DFT results

When MgGeN2 (No. 160) (+0.75% biaxial strain parallel to (0001)) is calculated with GGA-PBEsol, the lowest ω_opt(Γ) (< 0 if imaginary) is 153.2 cm⁻¹.
We ran PBE+U on Sr2CaCr2O7 (Cmcm) and found that its ΔH_f is -2.7 eV atom⁻¹.
We ran PBE+D3(BJ) on BeZnSeTe (No. 25) (+2.4% biaxial strain parallel to (100)) (remark: without LO-TO splitting) and found that its highest Γ-point phonon frequency is 412 cm⁻¹.
We ran PBE+SOC on Al4P2AsSb (No. 111) and found that its CBM effective mass is 0.20 m_0.